Computed values

low-density amorphous InGaZnO4 (5.24 g/cm³) with an O vacancy, 168-atom supercell, sample 6 by r2SCAN + transition-state theory (remark: a learned potential made the glass; not checked against measurements; corrected for the glass's own relaxation) -> base-10 logarithm of the diffusivity prefactor D_0 in cm²/s in the +2 charge state, 100–400 °C -0.8